Compound  Symmetry  Case  Method  Remark  Result
a-InGaZnO$_4$ at a low density of 5.24 g/cm³  -  O atom (bonded to 1 In, 1 Ga and 1 Zn; to 1 In and 2 Ga without the defect; 2.10 Å from the defect) at an O vacancy holding one H (charge +1; as H on metal; the missing O was bonded to 1 Ga and 2 Zn; nearest metals Ga at 1.6 Å, Zn at 2.0 Å, Zn at 2.1 Å, Zn at 3.4 Å and Ga at 3.6 Å)  HSE06 on r2SCAN geometries  such values missed their lab check; a learned potential made the glass  quadrupole coupling C_Q of ¹⁷O 4.61 MHz
amorphous phase of In-Ga-Zn-O with 2:1:1 cation stoichiometry  -  O atom (bonded to 3 In; 2.27 Å from the defect) at an O vacancy holding two H (charge +2; as one H on metal and a hydroxyl; the missing O was bonded to 4 In; nearest metals In at 2.0 Å, In at 2.3 Å, In at 2.4 Å, In at 2.7 Å and In at 3.6 Å)  r2SCAN  not checked against measurements; a learned potential made the glass; without the cell's charged background, about 0.2 eV higher per unit of positive charge; with the core hole its sign may differ  initial-state O 1s binding-energy shift (relative to its element's mean in the defect-free film) -0.08 eV; initial-state O 1s binding-energy shift (relative to the same atom without the defect) 0.34 eV
bilayer of MoSSe (S-Mo-Se from the bottom) on WSe2 midway between AbA BcB and AbA CaC stacking  -  atomic planes listed from the bottom, A/B/C for anions, layers strained to share one in-plane unit cell  rev-vdW-DF2  not checked against measurements  electrostatic potential step (vacuum above minus below) 603.3 mV
SiF$_3$N(CH$_3$)$_2$* on the Ni-terminated δ-Ni$_2$Si(100) surface (axes b < a < c)  -  -  rev-vdW-DF2  -  shortest bond from adsorbate N to surface Ni 2.08 Å; C-N bond length within the adsorbate 1.50 Å; N-Si bond length within the adsorbate 1.75 Å; longest Si-F bond length within the adsorbate 1.59 Å
wurtzite cadmium sulphide  P6$_3$mc  interstitial molybdenum atom (Mo$_\text{i}$), under the most favourable growth conditions for the dopant, Δμ_Mo = 0 eV relative to the elemental phase  r2SCAN+rVV10 with HSE06 band edges  a lower state may be missing; not checked against measurements  formation energy with Fermi level at valence band top (charge +2) 0.54 eV; formation energy with Fermi level at valence band top (charge +1) 2.38 eV; formation energy with Fermi level at valence band top (charge 0) 4.35 eV
N(CH$_3$)$_2$ adlayer on Al-terminated RuAl(100)  -  simulation cell of 1.07 nm² in the surface plane  optB88-vdW//rev-vdW-DF2  not checked against measurements  mean formation energy per adsorbate (6.5 per nm², against CH4(g), NH3(g) and H2(g)) 1.56 eV
R3m InGaZnO$_4$ with Ta substituted for 6.25% of the Ga atoms (7.7×10²⁰ cm⁻³)  -  host crystal with unmixed Ga and Zn layers at its undoped r2SCAN lattice constants, regularly spaced neutral dopants, without spin-orbit effects  r2SCAN  the same calculation in HSE06 missed its lab check  calculated change in the band gap (undoped host with as many electrons in jellium) 0.000 eV; rise of the absorption edge (undoped host with as many electrons in jellium) 1.447 eV; optical effective mass (undoped host with as many electrons in jellium) 0.497 m_e; unscreened plasma energy (undoped host with as many electrons in jellium) 2.06 eV
a 5-atom Pt cluster on Si(111), with one CH3 on each top Si atom  -  unreacted with the surface  r2SCAN+rVV10  this method missed its lab check; a larger cell may hold a lower, longer shape; rests on an intact structure that is metastable against reacting with the surface; the flat form may be barely stable, or a saddle  energy of the heaped or upright form less the flat-lying form -0.86 eV
the reaction B2* → 2 B* on Rh(111)  -  -  optB88-vdW//rev-vdW-DF2  not checked against measurements  reaction energy (each species adsorbed separately) -0.09 eV
the gas-phase reaction PtF4 → PtF3 + F  -  -  a collision-limit estimate on ωB97M(2)//PBE0-D3(BJ) with Lindemann falloff  not checked against measurements; spin-orbit coupling is treated only roughly  log10 of an upper bound on the rate constant in s⁻¹ (300 °C, in 100 Pa of N2) -10.1
amorphous HfF4  -  ligand transfer F* + SiCl2(CH3)2 → Cl* + SiFCl(CH3)2, which hands Cl to a top Hf atom (originally bonded to 6 F), 1.39 nm² cell  transition-state theory on ωB97M-V//r2SCAN+rVV10  r2SCAN+rVV10 missed its lab check on barriers; one site of one small amorphous model  log10 of the rate of crossing the barrier in s⁻¹ (from the gas at 1 Torr, per free site, 150 °C) 0.3; log10 of the rate of crossing the barrier in s⁻¹ (from the gas at 1 Torr, per free site, 250 °C) 0.2; log10 of the rate of crossing the barrier in s⁻¹ (from the gas at 1 Torr, per free site, 350 °C) 0.2; log10 of the rate constant of crossing the barrier in s⁻¹ (from the adsorbed state, 150 °C) 4.7; log10 of the rate constant of crossing the barrier in s⁻¹ (from the adsorbed state, 250 °C) 6.2; log10 of the rate constant of crossing the barrier in s⁻¹ (from the adsorbed state, 350 °C) 7.1
aqueous-phase association [Ge(OH)$_4$] + HF ⇌ [GeF(OH)$_3$(H$_2$O)]  -  -  DLPNO-CCSD(T)/CBS//B3LYP-D4 plus ωB97M-V/SMD solvation with no outer waters  not checked against measurements, and ωB97M-V/SMD's mean absolute error on binding constants is 8.1 log units  log10 of the equilibrium constant at 25 °C 0.6
bare W(110)  -  reaction MoCp2H2 → C10H11Mo* + H* (by C-H scission; MoCp2H2 = bis(cyclopentadienyl)dihydridomolybdenum) at a full inhibitor layer of acetic acid (bound by AcOH → C2H3O2* + ½ H2; 7.4 per nm²), less one molecule per cell,, 1.48 nm² cell, gas at 10 Pa  transition-state theory on r2SCAN+rVV10  not checked against measurements; a higher saddle may lie on the way; a product has no bond to the surface, and might desorb; with estimated vibrations  log10 of the net rate per site in s⁻¹, ignoring competing reactions (150 °C) -34.3; log10 of the net rate per site in s⁻¹, ignoring competing reactions (250 °C) -27.9; log10 of the net rate per site in s⁻¹, ignoring competing reactions (350 °C) -23.6
SiF4 adsorbed on Si0.5Ge0.5(100)-(2×1), with one H on each dimer atom  -  coverage 0.82 per nm², intact  RPBE-D3//r2SCAN+rVV10  not checked against measurements; one random arrangement of the alloy  adsorption energy (negative if bound) -0.19 eV
dissociation of adsorbed Mo(C$_6$H$_6$)(NH$_3$) into adsorbed Mo(C$_6$H$_6$)(NH$_2$) and H on Mo/N-terminated β-Mo$_2$N(001)  -  -  r2SCAN+rVV10//rev-vdW-DF2  the same calculation in rev-vdW-DF2 missed its lab check; close to its periodic image, so may depend on the cell's size  activation barrier from the adsorbed reactant 1.03 eV
rock-salt TiC(001) / bcc W(110) junction  -  written bottom/top, 5:7 surface unit cells matched, mismatch strain up to 1.8%, each crystal twisted by 9° from the previous one (close-packed rows)  r2SCAN  an idealized interface  net Bader charge per area of the lower TiC -2.3 e/nm²; net Bader charge per area of the upper W 2.3 e/nm²
bare β-Si3N4(0001)  -  Zn atom (in C2H5Zn; bonded to C, and to 3 N and Si of the surface) of reacted ZnEt2 (split into C2H5Zn (on N and Si) and C2H5 (on Si)), coverage 0.67 per nm²  r2SCAN ΔSCF on r2SCAN+rVV10 geometries  not checked against measurements; the surface is metastable, as it has a lower form; other products may be lower  initial-state part of the Zn 2p3/2 shift (relative to Zn bonded to 2 C in gaseous ZnEt2) 1.30 eV
reaction TiOCl(g) + e⁻ → TiCl⁺(g) + O(g) + 2e⁻  -  -  B2GP-PLYP-D3(BJ)//ωB97X-D3(BJ)  not checked against measurements  thermochemical threshold energy at 0 K 14.12 eV
the reaction CCCHCHCHCO* → CCHCHCHCC* + O* on Cu(111)  -  -  rev-vdW-DF2  not checked against measurements  reaction energy (each species adsorbed separately) 0.29 eV
Si$_3$Ge in the P-4m2 structure with 1.56% substitution of Ge by As (1.9×10²⁰ cm⁻³)  -  non-SOC calculation, ordered alloy host at its undoped r2SCAN lattice constants, periodic neutral impurity array  LAK on r2SCAN geometries  not checked against measurements  number of free electrons per dopant 1
gaseous SiF2BrI  -  name: bromodifluoroiodosilane  ωB97M-V//ωB97X-D3(BJ)  -  change in the cation's energy on relaxing from the neutral's geometry -0.35 eV
fluorinated α-Al$_2$O$_3$(0001) with 15.3 F/nm²  -  ligand transfer F* + SiCl4 → Cl* + SiFCl3, which hands Cl to a top Al atom (originally bonded to 3 O and 3 F; already with 1 Cl in place of as many F), lateral cell area of 1.37 nm²  r2SCAN+rVV10  not checked against measurements; a surface atom is also pulled from its site  reaction energy (from the separated reactants to the adsorbed products, before desorption) 1.57 eV
gas-phase reaction CH3NCO → CH3 + NCO  -  -  CCSD(T)//PBE0-D3(BJ)  not checked against measurements  reaction enthalpy at 298 K 373.7 kJ/mol
bare Mo(110) slab  -  Cl atom (bonded to 3 Mo of the surface; one of 2 alike) of reacted TiCl4 (split into Cl2Ti (on Mo) and 2 × Cl (on Mo)), adsorption density 0.89 nm⁻²  r2SCAN ΔSCF on r2SCAN+rVV10 geometries  its lab check passed, but had no case like this; other products may be lower  core-level Cl 2p3/2 binding energy (from the Fermi level, calibrated to one measured line) 199.48 eV